DFT results

With DFT (r2SCAN), we obtain for MgAg5 (P-62m) an orbital-resolved DOS at EF for Ag 4d (eV⁻¹ per Ag atom) of 0.033.